Computed values

## antiperovskite InLa₃O in Pm-3m
GGA-PBE results
mass density: 6.88 g cm⁻³
energy above the lowest-energy combination of other phases: -53 meV atom⁻¹
E_coh per atom: 5.05 eV per atom
total density of states (TDOS) at EF: 0.57 per eV per atom

## H₂NaO₄V in Pbcn
r²SCAN results
r2SCAN electronic dielectric constant: 2.69

## Ir₁₂Lu₁₁Sr in P4/mmm
r²SCAN results
magnetic moment per atom: 0.0 μ_B/atom

## AlF₃ in P6/mmm
HSE results
calculated VBM–CBM gap: 10.1 eV
measured: AlF3 (R-3c): band gap 11.0 eV (approximate value)

## CdSb2O4 in P2/m
HSE results
calculated Eg (direct): 3.34 eV

## simulated GeF₂I₂
r2SCAN-D4 results
E_latt: 58.9 kJ/mol
volume per mole of formula units: 89.7 cm³/mol

## ClV⁺ center in 3C-SiC with a back Sn atom under (+2, −1, −2)% strain
PBE (216 sites) results
ZFS parameter D: 766.7 MHz
a_iso(¹³C) at C1: 53.8 MHz
dipolar coupling constant b for ¹³C on site C1: 22.1 MHz

## AlO₆Sc₃ in R-3
PBE0 results
V/N: 11 Å^3/atom